Q: What does WC give for Ba2SbVN4 (space group P4mm)?
A: The mean density of states in a window of roughly ±0.2 eV centred on EF is 0.287 states/eV per atom.